Relaxed structures from a DFT study of Co on Ga's site at the threading mixed (a+c) dislocation in GaN (P63mc)

They can include metastable forms and reference structures, such as a clean host or a free molecule. Learned potentials proposed many of the starting structures, and made any amorphous part.

The defect in the dipole's cell (CoGa335N336, charge +2, net moment 2 μB), relaxed in r2SCAN:
672
Lattice="19.2073 -19.3712 2.4399 18.9034 19.3712 -3.2153 0 0 10.3674" pbc="T T T"
N 16.967 11.983 -1.856
N 21.712 9.218 -1.778
N 20.174 11.984 -1.757
N 23.338 11.999 -1.798
N 15.492 14.827 -1.798
N 18.731 14.765 -1.657
N 21.921 14.765 -1.639
Ga 28.035 7.47 -1.517
Ga 13.698 10.116 -1.525
N 17.438 17.565 -1.452
Ga 15.302 7.268 -1.37
Ga 26.447 10.177 -1.38
N 20.619 17.536 -1.436
Ga 16.903 10.104 -1.264
Ga 15.364 12.927 -1.295
Ga 24.91 7.435 -1.207
Ga 23.299 10.165 -1.184
Ga 24.938 12.924 -1.192
Ga 26.618 4.728 -1.135
Ga 18.55 7.344 -1.136
Ga 21.754 7.395 -1.086
Ga 20.118 10.133 -1.146
Ga 18.584 12.894 -1.123
Ga 21.778 12.91 -1.091
Ga 17.166 15.689 -0.997
Ga 20.332 4.615 -0.91
Ga 23.5 4.666 -0.939
Ga 20.364 15.671 -0.939
Ga 28.61 2.073 -0.797
Ga 25.428 1.965 -0.69
Ga 19.078 18.448 -0.719
Ga 35.326 0.97 -0.647
Ga 32.177 1.271 -0.64
Ga 19.141 1.822 -0.619
Ga 22.293 1.876 -0.627
N 32.603 4.832 -0.402
Ga 21.059 -0.923 -0.288
Ga 24.208 -0.872 -0.317
Ga 27.264 -0.678 -0.325
N 7.075 4.638 -0.274
Ga 12.851 0.534 -0.125
Ga 34.175 3.793 -0.129
N 10.353 4.568 -0.103
Ga 9.88 0.839 0.032
Ga 3.56 0.918 0.047
Ga 6.727 0.911 0.038
N 8.861 7.389 -0.048
Ga 26.252 -3.608 0.061
N 10.526 10.191 0.129
N 31.438 -4.495 0.206
N 29.53 4.845 0.249
N 12.12 7.31 0.236
Ga 16.8 -3.798 0.316
Ga 5.439 3.692 0.265
Ga 8.651 3.658 0.337
Ga 28.029 -6.421 0.405
N 13.723 4.395 0.414
N 27.968 7.494 0.423
N 13.729 10.155 0.446
Ga 29.652 -3.93 0.517
Ga 7.207 6.461 0.464
Ga 11.927 3.564 0.564
N 15.333 7.268 0.602
N 26.4 10.197 0.564
N 12.206 -4.764 0.719
Ga 31.202 4.251 0.658
Ga 10.427 6.399 0.654
N 24.888 7.426 0.739
N 16.919 10.114 0.701
N 15.377 12.955 0.67
Ga 15.403 -6.58 0.828
Ga 31.34 -6.415 0.795
N 26.59 4.701 0.807
N 18.567 7.326 0.827
N 20.114 10.135 0.81
N 23.276 10.173 0.766
N 18.572 12.915 0.836
N 24.89 12.954 0.757
N 10.644 -7.427 0.874
N 17.133 4.496 0.932
Ga 29.593 6.658 0.875
N 21.759 7.378 0.868
Ga 12.087 9.181 0.891
N 21.748 12.932 0.862
N 33.46 -1.669 0.969
N 20.365 4.58 1.05
N 23.524 4.627 1.012
Ga 13.676 6.272 1.031
N 17.128 15.72 0.963
N 20.319 15.704 1.016
N 30.342 -1.092 1.081
Ga 28.012 9.301 1.052
Ga 13.715 12.018 1.108
N 7.55 -7.378 1.226
Ga 13.85 -4.055 1.179
N 28.723 2.028 1.155
Ga 15.288 9.152 1.205
N 19.026 18.489 1.234
Ga 12.278 -6.573 1.326
N 9.224 -4.659 1.259
Ga 33.155 -3.56 1.273
N 35.333 1.016 1.31
N 32.161 1.304 1.31
N 19.177 1.777 1.34
N 22.346 1.836 1.33
N 25.523 1.883 1.269
Ga 26.495 6.552 1.307
Ga 24.875 9.262 1.335
N 16.017 1.631 1.355
Ga 28.184 3.863 1.386
Ga 16.957 6.389 1.411
Ga 18.516 9.193 1.41
Ga 16.945 11.968 1.362
Ga 23.339 11.999 1.436
Ga 15.462 14.781 1.417
Ga 10.692 -9.225 1.489
N 6.157 -4.601 1.488
Ga 23.367 6.489 1.517
Ga 21.717 9.229 1.454
Ga 20.161 11.976 1.47
N 11.201 -1.981 1.56
N 24.261 -0.919 1.637
N 27.401 -0.847 1.603
Ga 15.605 3.502 1.59
Ga 20.19 6.45 1.551
Ga 18.707 14.741 1.565
Ga 21.903 14.749 1.59
N 8.053 -1.845 1.679
N 14.767 -1.369 1.703
N 17.913 -1.06 1.725
N 21.096 -0.964 1.669
Ga 35.13 -0.868 1.726
Ga 18.811 3.649 1.748
Ga 25.131 3.748 1.682
Ga 9.163 -6.494 1.771
Ga 10.83 -3.818 1.843
N 4.888 -1.828 1.754
Ga 32.054 -0.59 1.791
N 12.835 0.568 1.805
Ga 21.995 3.703 1.77
N 34.122 3.841 1.804
Ga 17.418 17.528 1.773
Ga 20.595 17.512 1.791
N 19.889 -3.748 2.026
N 23.055 -3.707 1.959
N 26.28 -3.668 2.021
N 3.584 0.944 2.002
N 6.751 0.942 1.993
N 9.895 0.884 1.983
Ga 23.979 0.961 2.049
Ga 27.195 1.065 1.992
N 23.063 -14.726 2.124
Ga 7.765 -3.703 2.127
Ga 17.674 0.827 2.107
Ga 20.811 0.912 2.083
Ga 30.479 1.941 2.113
Ga 33.841 1.985 2.104
N 19.894 -14.721 2.186
N 21.634 -6.483 2.198
N 24.83 -6.453 2.196
Ga 4.629 -3.688 2.249
N 5.463 3.72 2.223
N 21.63 -11.978 2.271
N 24.826 -11.971 2.261
N 23.275 -9.221 2.272
N 26.489 -9.206 2.341
N 16.781 -3.882 2.253
Ga 28.994 -1.786 2.321
Ga 14.657 0.573 2.251
N 8.682 3.698 2.299
N 16.78 -14.654 2.375
N 18.476 -11.965 2.426
N 20.098 -9.244 2.361
N 18.483 -6.534 2.372
N 28.059 -6.427 2.365
N 29.567 -3.695 2.369
Ga 19.561 -1.883 2.444
Ga 22.721 -1.835 2.393
Ga 25.875 -1.782 2.389
Ga 12.88 -1.401 2.405
Ga 9.704 -1.002 2.383
Ga 6.516 -0.929 2.448
N 7.23 6.487 2.424
Ga 19.599 -18.454 2.516
Ga 16.396 -2.035 2.532
Ga 3.342 -0.923 2.484
N 11.96 3.594 2.523
N 31.048 3.81 2.467
N 16.945 -9.247 2.612
N 10.462 6.426 2.621
Ga 21.472 -15.685 2.721
N 15.349 -11.914 2.736
Ga 21.501 -4.619 2.699
Ga 24.678 -4.58 2.69
Ga 11.563 1.695 2.717
Ga 2.039 1.846 2.728
Ga 5.207 1.85 2.71
Ga 8.382 1.815 2.727
Ga 18.337 -15.677 2.828
N 15.346 -6.555 2.767
N 31.356 -6.339 2.759
N 29.543 6.56 2.812
Ga 20.063 -12.918 2.938
Ga 23.22 -12.911 2.857
Ga 21.699 -10.152 2.943
Ga 24.871 -10.134 2.926
Ga 23.241 -7.37 2.859
Ga 26.434 -7.35 2.935
Ga 18.397 -4.68 2.86
Ga 27.897 -4.56 2.89
Ga 7.096 4.61 2.948
Ga 32.696 4.686 2.868
N 12.116 9.189 2.863
N 13.791 -9.23 3.002
Ga 20.094 -7.407 2.954
N 13.731 -3.777 2.998
N 13.734 6.29 3.008
N 27.968 9.258 2.992
Ga 18.556 -10.158 3.115
Ga 28.083 -10.13 3.061
Ga 10.357 4.523 3.109
N 13.719 12.053 3.079
Ga 16.944 -12.878 3.168
N 12.207 -11.879 3.193
Ga 16.975 -7.43 3.232
Ga 29.684 -7.307 3.188
N 33.107 -3.554 3.218
Ga 8.849 7.369 3.17
N 15.311 9.162 3.176
N 12.216 -6.521 3.266
Ga 15.322 -4.715 3.325
N 28.102 3.756 3.332
N 26.448 6.497 3.251
N 24.851 9.24 3.281
Ga 10.489 10.176 3.342
N 16.955 11.99 3.329
Ga 15.423 -10.121 3.438
N 10.635 -9.196 3.431
Ga 31.371 -4.474 3.416
N 16.981 6.373 3.376
Ga 12.079 7.283 3.446
N 18.526 9.192 3.371
N 21.71 9.218 3.407
N 20.169 11.985 3.427
N 23.336 12 3.386
N 15.467 14.837 3.387
N 15.54 3.515 3.527
Ga 29.67 4.796 3.524
N 20.181 6.426 3.507
N 23.337 6.455 3.467
N 18.722 14.767 3.527
N 21.918 14.765 3.544
Ga 13.854 -12.748 3.583
N 25.069 3.694 3.626
Ga 13.757 4.406 3.648
Ga 13.843 -7.431 3.663
N 9.103 -6.456 3.714
N 35.081 -0.827 3.677
N 32.038 -0.588 3.719
N 18.77 3.618 3.705
N 21.948 3.658 3.723
Ga 28.031 7.475 3.67
Ga 13.683 10.141 3.653
N 20.618 17.536 3.748
N 17.437 17.568 3.733
N 10.735 -3.736 3.778
Ga 15.297 7.276 3.812
Ga 26.446 10.178 3.805
Ga 12.268 -10.082 3.859
N 27.08 1.002 3.933
N 30.293 1.395 3.932
Ga 16.897 10.109 3.918
Ga 15.345 12.936 3.883
Ga 12.352 -4.719 3.965
N 20.756 0.861 4.035
N 23.907 0.903 4.003
N 33.83 2.079 4.048
Ga 18.547 7.346 4.048
Ga 24.907 7.437 3.978
Ga 20.115 10.134 4.037
Ga 23.297 10.166 4
Ga 24.936 12.924 3.993
Ga 10.709 -7.401 4.119
N 7.697 -3.655 4.073
N 17.625 0.786 4.056
Ga 17.083 4.548 4.145
Ga 26.611 4.734 4.052
Ga 21.753 7.394 4.098
Ga 18.577 12.896 4.06
Ga 21.775 12.91 4.092
N 4.574 -3.648 4.2
Ga 33.434 -1.747 4.17
N 14.619 0.545 4.183
Ga 23.501 4.661 4.244
Ga 17.154 15.694 4.183
Ga 20.359 15.672 4.244
N 22.669 -1.888 4.347
N 25.82 -1.84 4.337
N 28.936 -1.732 4.253
N 12.826 -1.329 4.341
N 9.643 -0.95 4.342
Ga 20.331 4.615 4.273
N 19.51 -1.939 4.398
N 3.285 -0.882 4.439
N 6.456 -0.882 4.403
Ga 28.575 2.109 4.389
N 19.615 -18.423 4.472
Ga 7.573 -7.372 4.468
Ga 9.253 -4.682 4.503
N 16.394 -2.115 4.483
Ga 35.335 0.965 4.538
Ga 32.215 1.237 4.543
Ga 25.441 1.936 4.484
Ga 19.077 18.45 4.464
N 24.654 -4.612 4.65
Ga 30.288 -0.495 4.586
Ga 15.988 1.707 4.577
Ga 19.14 1.822 4.564
Ga 22.295 1.873 4.555
N 21.485 -15.661 4.674
N 21.453 -4.661 4.651
Ga 6.15 -4.615 4.725
N 11.5 1.78 4.676
N 1.986 1.887 4.681
N 5.16 1.891 4.665
N 8.341 1.865 4.683
N 18.33 -15.648 4.778
N 23.229 -12.891 4.811
N 23.227 -7.383 4.813
N 18.321 -4.74 4.805
N 27.91 -4.552 4.834
Ga 11.148 -2.069 4.793
Ga 27.328 -0.773 4.807
N 32.553 4.768 4.796
N 20.051 -12.903 4.888
N 21.685 -10.149 4.894
N 24.883 -10.122 4.884
N 20.051 -7.428 4.902
N 26.452 -7.343 4.898
Ga 8.022 -1.879 4.906
Ga 14.737 -1.286 4.941
Ga 17.885 -0.998 4.947
Ga 21.056 -0.924 4.896
Ga 24.207 -0.877 4.871
N 7.076 4.641 4.91
N 28.109 -10.116 5.026
Ga 4.861 -1.851 4.983
N 16.901 -12.87 5.11
N 18.517 -10.163 5.06
Ga 12.85 0.535 5.059
Ga 34.168 3.778 5.059
N 10.352 4.571 5.081
N 8.861 7.396 5.137
Ga 18.087 -17.511 5.232
N 16.904 -7.469 5.175
N 29.712 -7.294 5.16
Ga 23.011 -3.674 5.187
Ga 26.204 -3.621 5.246
Ga 9.879 0.84 5.215
Ga 3.562 0.919 5.231
Ga 6.727 0.912 5.222
N 15.206 -4.808 5.263
Ga 19.866 -3.71 5.259
N 10.527 10.209 5.314
Ga 19.948 -14.757 5.42
Ga 23.101 -14.753 5.353
N 15.356 -10.161 5.38
Ga 21.626 -6.461 5.431
Ga 24.802 -6.43 5.422
N 31.306 -4.404 5.363
Ga 5.439 3.694 5.449
N 12.119 7.316 5.42
N 13.755 -12.854 5.523
Ga 21.659 -11.991 5.505
Ga 24.836 -11.981 5.488
Ga 23.276 -9.215 5.502
Ga 16.797 -3.798 5.5
Ga 29.487 -3.58 5.472
Ga 8.65 3.66 5.52
N 29.563 4.805 5.457
Ga 16.851 -14.715 5.613
Ga 20.12 -9.238 5.598
Ga 26.473 -9.2 5.566
N 13.768 -7.473 5.603
Ga 18.499 -6.508 5.614
Ga 28.02 -6.393 5.598
N 13.721 4.398 5.596
Ga 7.208 6.465 5.648
N 27.98 7.48 5.608
N 13.727 10.162 5.625
Ga 18.523 -11.988 5.665
Ga 11.926 3.566 5.748
N 26.404 10.191 5.748
N 12.205 -10.127 5.798
Ga 10.427 6.403 5.838
N 15.331 7.271 5.785
Ga 16.986 -9.263 5.856
Ga 31.282 -6.318 5.95
N 12.206 -4.764 5.903
Ga 31.19 4.073 5.907
N 24.89 7.425 5.923
N 16.918 10.117 5.884
N 15.378 12.963 5.852
N 24.892 12.952 5.941
Ga 15.402 -11.968 5.986
Ga 15.401 -6.581 6.012
N 26.596 4.7 5.994
N 18.566 7.328 6.01
N 20.114 10.137 5.993
N 23.277 10.172 5.95
N 18.573 12.917 6.02
N 21.748 12.932 6.045
N 10.644 -7.427 6.058
N 33.456 -1.664 6.14
N 17.131 4.497 6.115
Ga 29.607 6.629 6.059
N 21.757 7.38 6.051
Ga 12.085 9.188 6.073
N 17.134 15.726 6.144
Ga 13.847 -9.258 6.247
N 20.362 4.581 6.233
N 23.517 4.633 6.193
Ga 13.676 6.274 6.214
Ga 28.017 9.291 6.235
N 20.321 15.706 6.199
N 28.641 2.025 6.329
Ga 13.723 12.018 6.28
Ga 12.275 -11.913 6.436
N 7.548 -7.377 6.411
N 9.223 -4.659 6.443
Ga 13.848 -4.054 6.364
Ga 33.107 -3.549 6.421
N 25.482 1.898 6.441
Ga 15.288 9.154 6.386
N 19.022 18.492 6.418
Ga 12.278 -6.573 6.51
N 30.312 -0.481 6.497
N 35.344 1.025 6.499
N 32.243 1.355 6.471
N 16.015 1.631 6.538
N 19.172 1.777 6.523
N 22.333 1.839 6.512
Ga 26.499 6.55 6.491
Ga 24.877 9.261 6.519
Ga 16.947 11.97 6.545
Ga 28.188 3.854 6.588
Ga 16.956 6.39 6.594
Ga 18.515 9.194 6.593
Ga 21.716 9.231 6.637
Ga 23.34 11.999 6.62
Ga 15.48 14.785 6.6
Ga 10.692 -9.224 6.674
N 6.156 -4.601 6.672
N 11.2 -1.981 6.744
N 27.333 -0.794 6.749
Ga 20.189 6.451 6.734
Ga 23.366 6.492 6.7
Ga 20.162 11.977 6.654
Ga 18.711 14.742 6.748
N 24.244 -0.912 6.827
Ga 15.605 3.502 6.774
Ga 21.904 14.75 6.774
N 4.888 -1.828 6.938
N 8.053 -1.845 6.862
N 14.766 -1.37 6.887
N 17.91 -1.061 6.909
N 21.088 -0.964 6.853
Ga 35.131 -0.861 6.904
Ga 18.809 3.649 6.931
Ga 25.123 3.757 6.859
Ga 9.163 -6.494 6.955
Ga 10.829 -3.818 7.027
Ga 32.116 -0.572 6.989
N 12.834 0.567 6.988
Ga 21.991 3.705 6.954
N 34.139 3.866 6.992
Ga 17.415 17.532 6.957
Ga 20.593 17.513 6.975
N 23.046 -3.707 7.144
Ga 30.358 1.472 7.138
N 18.032 -17.463 7.185
N 19.885 -3.751 7.21
N 26.249 -3.649 7.207
N 3.585 0.944 7.186
N 6.751 0.941 7.176
N 9.895 0.883 7.167
Ga 23.958 0.965 7.232
Ga 27.123 1.082 7.159
N 23.063 -14.724 7.308
Ga 7.764 -3.703 7.311
Ga 17.671 0.826 7.291
Ga 20.804 0.912 7.266
Ga 33.854 2.016 7.301
N 19.891 -14.722 7.369
N 24.828 -11.964 7.446
N 21.632 -6.485 7.382
N 24.828 -6.446 7.38
N 16.778 -3.884 7.438
Ga 4.628 -3.687 7.433
N 29.463 -3.428 7.405
Ga 29.024 -1.54 7.376
Ga 14.656 0.573 7.434
N 5.464 3.72 7.406
N 21.628 -11.978 7.455
N 20.096 -9.246 7.544
N 23.275 -9.219 7.456
N 26.495 -9.185 7.528
N 8.682 3.698 7.483
N 16.77 -14.662 7.555
N 18.47 -11.97 7.609
N 18.48 -6.538 7.557
N 28.074 -6.362 7.564
Ga 19.557 -1.885 7.628
Ga 22.714 -1.836 7.575
Ga 25.873 -1.768 7.562
Ga 12.878 -1.401 7.588
Ga 9.703 -1.002 7.567
Ga 6.516 -0.929 7.631
N 7.231 6.487 7.608
Ga 19.602 -18.455 7.7
Ga 16.394 -2.037 7.717
Ga 3.341 -0.923 7.668
N 11.96 3.593 7.707
N 31.061 3.74 7.735
N 16.938 -9.256 7.798
N 10.462 6.424 7.804
Ga 21.471 -15.685 7.904
N 15.33 -11.938 7.925
N 31.353 -6.301 7.932
Ga 21.498 -4.621 7.883
Ga 24.676 -4.573 7.875
Ga 11.563 1.694 7.901
Ga 2.041 1.847 7.912
Ga 5.208 1.85 7.894
Ga 8.382 1.815 7.91
Ga 18.333 -15.677 8.011
Ga 23.222 -12.907 8.04
Ga 23.243 -7.367 8.041
N 15.344 -6.559 7.951
Ga 18.394 -4.683 8.044
Ga 27.953 -4.448 8.014
Ga 32.679 4.697 8.037
N 29.545 6.554 7.995
N 12.122 9.183 8.046
Ga 20.061 -12.918 8.121
Ga 21.699 -10.152 8.126
Ga 24.877 -10.124 8.108
Ga 20.093 -7.409 8.138
Ga 26.449 -7.317 8.108
Ga 7.096 4.609 8.131
Ga 28.085 -10.12 8.242
N 13.788 -9.236 8.186
N 13.731 -3.78 8.184
N 13.737 6.286 8.192
N 27.97 9.255 8.175
Ga 18.554 -10.161 8.298
Ga 10.358 4.522 8.293
N 13.759 12.014 8.253
Ga 16.938 -12.884 8.352
N 12.203 -11.889 8.373
Ga 16.971 -7.437 8.415
Ga 29.685 -7.282 8.363
N 12.216 -6.523 8.449
N 33.131 -3.53 8.392
N 26.452 6.492 8.434
Ga 8.849 7.367 8.353
N 15.322 9.148 8.358
Ga 15.321 -4.719 8.51
N 28.108 3.733 8.53
N 24.853 9.238 8.465
Ga 10.494 10.162 8.526
Ga 15.414 -10.137 8.622
N 10.637 -9.201 8.615
Ga 31.467 -4.485 8.63
N 16.985 6.369 8.56
N 23.337 6.458 8.65
Ga 12.081 7.277 8.63
N 18.53 9.189 8.554
N 15.542 3.513 8.712
Ga 29.684 4.772 8.676
N 20.183 6.426 8.691
Ga 13.828 -12.797 8.764
Ga 13.842 -7.437 8.847
N 25.064 3.706 8.805
Ga 13.758 4.404 8.833
N 9.104 -6.458 8.898
N 35.07 -0.82 8.859
N 32.06 -0.553 8.938
N 18.772 3.617 8.889
N 21.949 3.66 8.908
Ga 12.268 -10.093 9.044
N 10.735 -3.737 8.962
Ga 12.351 -4.721 9.149
N 27.055 1.05 9.125
N 30.305 1.268 9.097
N 17.627 0.785 9.24
N 20.757 0.861 9.22
N 23.908 0.911 9.19
Ga 10.709 -7.405 9.302
N 7.698 -3.656 9.257
N 28.917 -1.272 9.281
N 33.815 2.092 9.257
Ga 17.085 4.546 9.33
N 4.575 -3.649 9.384
Ga 33.441 -1.753 9.383
N 14.619 0.545 9.367
N 22.676 -1.888 9.53
N 25.849 -1.826 9.525
N 12.826 -1.33 9.525
N 9.644 -0.951 9.526
N 19.514 -1.939 9.582
N 3.284 -0.882 9.622
N 6.456 -0.883 9.587
N 19.62 -18.423 9.656
Ga 7.575 -7.375 9.652
Ga 9.253 -4.684 9.686
N 16.396 -2.114 9.667
N 21.466 -4.658 9.836
N 24.69 -4.6 9.839
Co 30.354 -0.566 9.781
Ga 15.989 1.706 9.762
N 5.16 1.89 9.849
N 21.488 -15.66 9.857
Ga 6.151 -4.616 9.908
N 11.5 1.779 9.859
N 1.984 1.887 9.865
N 8.341 1.864 9.867
N 18.335 -15.644 9.961
N 23.232 -12.889 9.994
N 23.236 -7.377 9.997
N 18.326 -4.738 9.989
N 28.02 -4.496 10.014
Ga 11.148 -2.07 9.977
N 20.054 -12.9 10.071
N 21.689 -10.146 10.077
N 24.886 -10.118 10.066
N 20.056 -7.425 10.085
N 26.462 -7.333 10.074
Ga 8.022 -1.88 10.089
Ga 14.738 -1.286 10.125
Ga 17.887 -0.998 10.131
N 18.521 -10.159 10.243
N 28.111 -10.117 10.208
Ga 4.861 -1.851 10.167
N 16.908 -12.86 10.293
N 29.734 -7.301 10.341
Ga 18.092 -17.507 10.415
N 16.907 -7.466 10.358
N 15.209 -4.808 10.447
Ga 19.872 -3.709 10.442
Ga 23.028 -3.672 10.37
Ga 23.103 -14.752 10.537
Ga 19.952 -14.754 10.603
N 15.36 -10.155 10.562
Ga 21.631 -6.459 10.614
Ga 24.809 -6.423 10.606
N 13.759 -12.84 10.702
Ga 21.662 -11.989 10.688
Ga 24.838 -11.98 10.67
Ga 23.28 -9.212 10.685
Ga 26.476 -9.201 10.748
Ga 16.861 -14.702 10.799
Ga 18.529 -11.982 10.849
Ga 20.124 -9.235 10.781
N 13.769 -7.472 10.786
Ga 18.502 -6.507 10.797
N 12.205 -10.127 10.983
Ga 16.989 -9.26 11.038
Ga 15.404 -11.963 11.162
Ga 13.847 -9.258 11.43
Ga 12.274 -11.916 11.617
N 18.027 -17.46 12.369
